DFT results

When V_Sc^{0} in hexagonal Sc3Ru3Ge2Si (No. 189) (27-atom cell, chemical potentials of the pure elements) is calculated with r²SCAN, the defect formation enthalpy ΔH_f is 3.97 eV.

When Pd substituting for Ir (site 1 of 2) in Ti6Ir7Al16 (Fm-3m) (1 in 7) is calculated with HSE06, the ΔE_sub is 0.03 eV.

We ran LDA on Sb substituting for S (4-fold site) in AgBS2 (R3c) (1 in 12) (remark: doubtful: it includes the strain energy of another functional's geometry) and found that its ΔE_sub is 2.63 eV.

We ran r²SCAN on Cd_Bi in monoclinic Bi2Se3O10 (No. 15) (1 out of 4) and found that its total spin magnetic moment of the cell is 1 μB and its largest on-site spin moment is 0.224 μB.

We ran GGA-PBEsol on the (1 0 0) surface plane of tetragonal BaSc2As2 (No. 139) (d_slab = 6.6 Å) and found that its vacuum work function is 3.39 eV.

We ran HSE06 on the (010) surface of TaNb3C2 (Pmn21) (10.9 Å film) (remark: doubtful: it includes the strain energy of another functional's geometry) and found that its surface energy γ is 3.53 J/m2.

When the (10-10) surface plane of trigonal Ta2Mo2CN (No. 164) (d_slab = 13.4 Å) is calculated with HSE06, the calculated energy gap is 0.00 eV.

We ran rev-vdW-DF2 on V_Rh^{0} in monoclinic RhNi3Ge4 (No. 6) (32-atom supercell) and found that its DOS within ~0.4 eV of E_F is 0.339 states/eV per atom.

When orthorhombic K2P3 (No. 70) is calculated with evGW0@r²SCAN, the calculated largest eigenvalue gap in the neighborhood of the Fermi level is 2.445 eV and the calculated gap between the highest occupied and lowest unoccupied levels is 2.445 eV.

When the (1 1 0) surface plane of cubic ZrAuIn (No. 216) (d_slab = 20.4 Å) is calculated with optB88-vdW, the vacuum work function is 4.32 eV.

We ran r²SCAN+SOC on the (1 0 0) surface plane of orthorhombic PtSnTe (No. 29) (d_slab = 6.5 Å) and found that its vacuum work function is 4.39 eV.

When the (001) surface of NiCu8 (I4/mmm) (5.3 Å film) is calculated with r²SCAN+rVV10, the vacuum work function is 4.79 eV.